Calculated properties

TASK gives V_O with added Cl near the a-ZrO$_{2}$/a-Al$_{2}$O$_{3}$ interface (0.1 Å into the a-Al$_{2}$O$_{3}$ from interface 1) (remark: one site in one model; one charge is only metastable; the same calculation in HSE06 missed its lab check) a transition level above valence band of amorphous ZrO2 (0/-1) of 4.75 eV.